First-principles data

formula  symmetry  case  theory  remark  result
ZrWTi2O8  Pmmm  -  DFT-LDA  doubtful  DOS within ~0.4 eV of E$_F$ 0.453 states/eV per atom
Ti$_3$Ni$_4$  R-3, rhombohedral  +2.25% shear strain between [11-20] and [1-100]  r2SCAN meta-GGA  -  DOS within ~0.4 eV of E$_F$ 0.786 states/eV per atom; energy relative to the unstrained structure 0.876 meV atom⁻¹; shear stress τ 0.947 GPa
AuAg$_2$CuIn$_{12}$  Pmm2, orthorhombic  -0.8% biaxial strain in the (100) plane  GGA-PBEsol  -  DOS within ~0.4 eV of E$_F$ 0.343 states/eV per atom; average of the two in-plane principal stresses (tension taken as positive) -0.580 GPa
Ru4CoNiAl6  Cmmm  +2% biaxial strain in the (001) plane  GGA-PBEsol  doubtful  DOS within ~0.4 eV of E$_F$ 0.544 states/eV per atom; spin polarization P close to the Fermi level -4.95 %; largest on-site spin moment 0.195 μ_B